First-principles data

- Al3AgFe2 [P4/mmm]: HSE06 (remark: without LO-TO splitting) maximum zone-center phonon frequency (no LO-TO splitting) 367 cm-1
- CdPd8 [I4/mmm]: r²SCAN mass density 11.55 g/cm3, average nearest-neighbor distance 2.772 Å, unit cell dimension a 8.400 Å, c 3.928 Å, mean distance d_avg of the 12 nearest atoms from the Cd site 2.806 Å
- Mo2W3 [Fmmm], -0.75% [001] uniaxial strain: EAM (force field) cell volume per atom 15.8 Å^3/atom
- Ir2NbGe2 [I4/mmm]: PBEsol DOS within ~0.2 eV of EF 0.478 states/eV per atom, single-crystal elastic constant C11 303.1 GPa, single-crystal elastic constant C12 170.1 GPa, single-crystal elastic constant C13 156.0 GPa, single-crystal elastic constant C33 351.2 GPa, single-crystal elastic constant C44 -0.44 GPa
- CoIrScB2 [I-4m2]: PBEsol (remark: without LO-TO splitting) maximum zone-center phonon frequency (no LO-TO splitting) 597 cm-1
- C4H7BrINTe2 [Cc]: r²SCAN hole conductivity effective mass (directional harmonic mean) 2.192 mₑ
- MoKCsBr6 [F-43m]: PBEsol total magnetic moment per atom 0.22 μB per atom
- Cu6Sc2Ge [C2/m], -1.5% [100] uniaxial strain: AM05 DOS within ~0.2 eV of EF 0.513 states/eV per atom
- C6H6O4 [P21], at 4 GPa: HSE06+D3 calculated smallest valence-to-conduction band gap at the same k-point 4.441 eV, hole conductivity effective mass (directional harmonic mean) 2.349 mₑ
- C6H12AgN2O8 [P-1], ε_biax = +1.2% in the (001) plane: rVV10 cell volume per atom 9.3 Å^3/atom
- ullmannite-type BiIrSe, +0.8% [111] uniaxial strain: r²SCAN cell volume per atom 21.4 Å^3/atom
- ZnMnB [Cmmm]: r²SCAN total magnetic moment per atom 0.43 μB per atom
- calcium nitride chloride [R-3m]: HSE06@PBE calculated band gap Eg 3.67 eV
- CoRuSc4 [I422]: PBEsol cell volume per atom 18.6 Å^3/atom
- Hf2RuAl3 [P63/mmc]: HSEsol DOS within ~0.4 eV of EF 0.532 states/eV per atom
- AgPd [Pmmn]: PBEsol Debye characteristic temperature from elastic data 289.4 K
- Hg6Mg2Sr [Immm]: vdW-DF3-opt2 DOS within ~0.2 eV of EF 0.358 states/eV per atom
- MoLaN3 [Ama2]: r²SCAN mass density 5.650 g/cm3, average nearest-neighbor distance 1.982 Å, unit cell dimension a 3.955 Å, unit cell dimension b 14.33 Å, c 5.742 Å, mean distance d_avg of the 6 nearest atoms from the La site 2.539 Å
- ZnNi9Si2 [P4/mmm]: PET-OMat-S (machine-learned potential) cell volume per atom 10.9 Å^3/atom
- Sn4S3Te [C2/c], on the lattice of Pb4S3Te: PBEsol average nearest-neighbor distance 2.785 Å, mean distance d_avg of the 6 nearest atoms from the Sn site 3.027 Å
- caesium hexafluorotantalate [R-3m]: HSE06 cell volume per atom 20.5 Å^3/atom
- C10H15N3S8 [P1]: revTPSS (remark: doubtful) average electron effective mass 3.49 mₑ
- RuNi2Pt12 [I4/m]: BEEF-vdW (remark: doubtful: it includes the strain energy of another functional's geometry) formation enthalpy 0.03 eV per atom
- NiOF3 [C2/m]: LDA total magnetic moment per atom 0.46 μB per atom
- strontium iron niobate [C2/m], +2.4% axial strain along [010] at fixed cross-section: HISS (remark: not the ground state) calculated band gap Eg 3.67 eV [experiment: unstrained Sr2FeNbO6 (cubic double perovskite, Fm-3m): band gap 2.06 eV]
- NiAg2Al3 [P3m1]: r²SCAN cell volume per atom 15.2 Å^3/atom
- AlSn5Co6 [Cmmm], in the ferromagnetic phase: LDA DOS within ~0.4 eV of EF 0.806 states/eV per atom, spin polarisation of the electronic states near the Fermi level -27.06 %, largest atomic spin magnetic moment 0.504 Bohr magnetons
- TiMoFe2As4 [Pm]: PBEsol cell volume per atom 15.0 Å^3/atom
- Al2PAs [Pmn2_1], +1.2% [010] uniaxial strain: GW (G0W0 from HSE06) calculated band gap Eg 2.38 eV
- BiLuLa3Sb3 [Amm2]: PET-OMat-S (machine-learned potential) formation enthalpy -1.12 eV per atom
- ZrGeW2Si2 [Amm2]: PET-OMAD-S (machine-learned potential) Hill-averaged shear modulus GH 38.99 GPa, Hill Young's modulus EH 108.9 GPa, Poisson's ratio νH in the Hill approximation 0.397, aggregate compressional wave velocity VP 4.647 km/s, aggregate shear-wave velocity VS 1.922 km/s, Debye characteristic temperature from elastic data 260.2 K
- BaNiPdP4 [I-4m2]: HSEsol DOS within ~0.2 eV of EF 0.244 states/eV per atom